DFT results

We ran DFT-r2SCAN on HgCd3SeTe3 (P3m1, trigonal) and found that its formation energy from the elements is -0.50 eV per atom. We ran rev-vdW-DF2 on LiScAgAl (F-43m, cubic) and found that its formation energy from the elements is -0.34 eV per atom. When LaPtCuGa (R3m, rhombohedral) is calculated with vdW-DF-cx, the formation energy from the elements is -0.67 eV per atom. When Cd2Zn2STe2Se (Pm, monoclinic) is calculated with r²SCAN+SOC, the formation energy from the elements is -0.65 eV per atom.